When Zr4BN3 in C2/m (rich: N) is calculated with r²SCAN, the surface energy of the lowest termination of the easiest face at the N-rich limit is 1.55 J/m² and the work function of the lowest termination of the easiest face at the N-rich limit is 2.74 eV.
We ran r²SCAN on Zr4Ir2N in #227 and found that its surface energy of the lowest termination of the easiest face at the N-rich limit is 1.68 J/m² and its work function of the lowest termination of the easiest face at the N-rich limit is 2.86 eV.
We ran r²SCAN on Ti3AlN in Pm-3m and found that its surface energy of the lowest termination of the easiest face at the N-rich limit is 1.74 J/m² and its work function of the lowest termination of the easiest face at the N-rich limit is 4.04 eV.
We ran r²SCAN on Ti3GeN in Cmcm and found that its surface energy of the lowest termination of the easiest face at the N-rich limit is 1.71 J/m² and its work function of the lowest termination of the easiest face at the N-rich limit is 4.03 eV.
We ran GGA-PBEsol on YZr2N3 in I4/mmm (rich: N) and found that its surface energy of the lowest termination of the easiest face at the N-rich limit is 1.17 J/m² and its work function of the lowest termination of the easiest face at the N-rich limit is 1.55 eV.